Simulation summary

We ran GGA-PBEsol on BaSrTi2O6 [Fm-3m] and found that its lowest optical phonon at the zone centre (negative if imaginary) is -133.3 cm⁻¹.
When LiPC2O6 [R32] is calculated with PET-OMat-S (machine-learned potential), the lowest optical phonon at the zone centre (negative if imaginary) is -234.8 cm⁻¹.
We ran GGA-PBEsol on PdCoSi4 [P4/mmm] ((001)-plane biaxial strain: +2.25%) and found that its lowest optical phonon at the zone centre (negative if imaginary) is 140.3 cm⁻¹.
We ran GGA-PBEsol on marcasite-type ruthenium diarsenide (-1.5% strain applied along the [010] axis) and found that its lowest optical phonon at the zone centre (negative if imaginary) is 128.0 cm⁻¹.
We ran GGA-PBEsol on CuPt-ordered In2PAs and found that its lowest optical phonon at the zone centre (negative if imaginary) is 46.02 cm⁻¹.
When wurtzite silver bromide is calculated with GGA-PBEsol, the lowest optical phonon at the zone centre (negative if imaginary) is 19.20 cm⁻¹.
When silica [I4_1/amd] (under uniaxial strain of -2.4% in the [100] direction, other dimensions fixed) is calculated with BKS (force field), the lowest optical phonon at the zone centre (negative if imaginary) is 390.9 cm⁻¹.
We ran rVV10 on SnS2 [Ibam] and found that its lowest optical phonon at the zone centre (negative if imaginary) is 53.07 cm⁻¹.
When SnSi2Ge3 [I-4m2] ((001)-plane biaxial strain: +2%) is calculated with PET-OMat-S (machine-learned potential), the lowest optical phonon at the zone centre (negative if imaginary) is 61.88 cm⁻¹.
When Sr2ZrTiO6 [I4/m] (-1% strain applied along the [001] axis) is calculated with GGA-PBEsol, the lowest optical phonon at the zone centre (negative if imaginary) is -61.97 cm⁻¹, the mean electronic relative permittivity is 5.362, the long-wavelength refractive index (mean over directions) is 2.316 and the birefringence (extraordinary less ordinary index) is 0.028.
When Ba2Hf2SiCl5 [Immm] is calculated with PET-OMAD-S (machine-learned potential), the lowest optical phonon at the zone centre (negative if imaginary) is -57.72 cm⁻¹.
When Sc2YAlN4 [Cm] is calculated with GGA-PBEsol, the lowest optical phonon at the zone centre (negative if imaginary) is 178.5 cm⁻¹.
When Rb3BrI2 [P4/mmm] is calculated with GGA-PBEsol, the lowest optical phonon at the zone centre (negative if imaginary) is 27.31 cm⁻¹ and the mean electronic relative permittivity is 3.260.
We ran GGA-PBE on Mg2SSe [R3m] and found that its lowest optical phonon at the zone centre (negative if imaginary) is 44.68 cm⁻¹, its mean electronic relative permittivity is 4.349, its long-wavelength refractive index (mean over directions) is 2.085 and its birefringence (extraordinary less ordinary index) is -0.005.
We ran PET-OMat-S (machine-learned potential) on CoAl2 [P-3m1] and found that its lowest optical phonon at the zone centre (negative if imaginary) is 162.7 cm⁻¹.
We ran PET-OMat-S (machine-learned potential) on Nb3V3Fe2 [R3m] and found that its lowest optical phonon at the zone centre (negative if imaginary) is 143.2 cm⁻¹.
We ran SevenNet-0 (machine-learned potential) on Ni6GeSi2 [P-62m] and found that its lowest optical phonon at the zone centre (negative if imaginary) is 107.4 cm⁻¹.
When InGaPAs [P3m1] ((0001)-plane biaxial strain: -2.4%) is calculated with LDA, the lowest optical phonon at the zone centre (negative if imaginary) is 48.97 cm⁻¹.
We ran GGA-PBE on OsPAs [Pmn21] (at 6 GPa) and found that its lowest optical phonon at the zone centre (negative if imaginary) is 138.0 cm⁻¹.
When NbPBr [P-6m2] is calculated with vdW-DF-cx, the lowest optical phonon at the zone centre (negative if imaginary) is 30.11 cm⁻¹.
We ran PET-MAD-S 1.6+D3(BJ) (machine-learned potential) on SiH [P-3m1] and found that its lowest optical phonon at the zone centre (negative if imaginary) is 397.5 cm⁻¹.
We ran PET-MAD-S 1.6+D3(BJ) (machine-learned potential) on CaZnF2I2 [R-3m] and found that its lowest optical phonon at the zone centre (negative if imaginary) is -83.20 cm⁻¹.
We ran MACE-MPA-0+D3(BJ) (machine-learned potential) on TaNb2P3 [Cm] and found that its lowest optical phonon at the zone centre (negative if imaginary) is 100.4 cm⁻¹.
When Sn2GeSeTe2 [P-3m1] is calculated with PET-MAD-S 1.6 (machine-learned potential), the lowest optical phonon at the zone centre (negative if imaginary) is -51.08 cm⁻¹.